Calculated properties

crystal  space group  method  result
As2 Se1 Te2  R-3m, No. 166  r²SCAN+rVV10  mean phonon frequency (As) 113 cm-1; mean phonon frequency (Te) 97 cm-1; mean phonon frequency (Se) 113 cm-1
orthorhombic magnesium aluminum boride  -  r2SCAN  mean phonon frequency (Mg) 179 cm-1; mean phonon frequency (Al) 326 cm-1; mean phonon frequency (B) 682 cm-1
Ba1 Cr2 La2 O7  I4/mmm, No. 139  r²SCAN+U  mean phonon frequency (Ba) 119 cm-1; mean phonon frequency (La) 139 cm-1; mean phonon frequency (Cr) 316 cm-1; mean phonon frequency (O) 388 cm-1
Mg2 Nb2 Ni1 O8  C2/c, No. 15  r²SCAN+U  mean phonon frequency (Mg) 336 cm-1; mean phonon frequency (Ni) 207 cm-1; mean phonon frequency (Nb) 257 cm-1; mean phonon frequency (O) 454 cm-1
sodium aurate (NaAuO2)  Cmcm, No. 63  r2SCAN  mean phonon frequency (Na) 173 cm-1; mean phonon frequency (Au) 148 cm-1; mean phonon frequency (O) 435 cm-1
As1 Ni1 O6 Sb1  P-31c, No. 163  r²SCAN+U  mean phonon frequency (Ni) 185 cm-1; mean phonon frequency (Sb) 243 cm-1; mean phonon frequency (As) 317 cm-1; mean phonon frequency (O) 508 cm-1
Cs1 Dy1 S2  R-3m, No. 166  r²SCAN+rVV10  mean phonon frequency (Cs) 66 cm-1; mean phonon frequency (Dy) 107 cm-1; mean phonon frequency (S) 220 cm-1
Mn1 Rh2 Se2 Te2  C2/m, No. 12  r2SCAN  mean phonon frequency 145 cm-1; Debye temperature of the mean phonon frequency 277 K; widest phonon gap 0 cm-1; zero point energy 26.9 meV/atom; isochoric specific heat at 298 K 0.248 J/(g K)
Ba3 Hf2 Mn1 O9  P-3m1, No. 164  r²SCAN+U  mean phonon frequency (Ba) 116 cm-1; mean phonon frequency (Mn) 319 cm-1; mean phonon frequency (Hf) 166 cm-1; mean phonon frequency (O) 395 cm-1
Br5 Pb2 Rb1  I4/mcm, No. 140  r²SCAN+rVV10  mean phonon frequency (Rb) 67 cm-1; mean phonon frequency (Pb) 57 cm-1; mean phonon frequency (Br) 91 cm-1
stannite-type copper manganese tin sulfide  -  r2SCAN  mean phonon frequency 194 cm-1; Debye temperature of the mean phonon frequency 372 K; widest phonon gap 70 cm-1; zero point energy 36.1 meV/atom; isochoric specific heat at 298 K 0.425 J/(g K)
Mg2 Te3  C2/c, No. 15  r²SCAN+rVV10  mean phonon frequency (Mg) 193 cm-1; mean phonon frequency (Te) 94 cm-1
lithium gadolinium orthoborate (Li6Gd(BO3)3)  P21/c, No. 14  r2SCAN  mean phonon frequency (Li) 397 cm-1; mean phonon frequency (Gd) 139 cm-1; mean phonon frequency (B) 904 cm-1; mean phonon frequency (O) 475 cm-1
γ-germanium(II) selenide  P63mc, No. 186  r²SCAN+rVV10  mean phonon frequency 138 cm-1; Debye temperature of the mean phonon frequency 266 K; widest phonon gap 13 cm-1; zero point energy 25.8 meV/atom; isochoric specific heat at 298 K 0.315 J/(g K)
Ni1 O8 P2 V1  P21/m, No. 11  r²SCAN+U  mean phonon frequency (Ni) 211 cm-1; mean phonon frequency (V) 323 cm-1; mean phonon frequency (P) 627 cm-1; mean phonon frequency (O) 527 cm-1
B1 Ni1 Se3  C2/m, No. 12  r²SCAN+rVV10  mean phonon frequency 271 cm-1; Debye temperature of the mean phonon frequency 520 K; widest phonon gap 283 cm-1; zero point energy 50.4 meV/atom; isochoric specific heat at 298 K 0.344 J/(g K)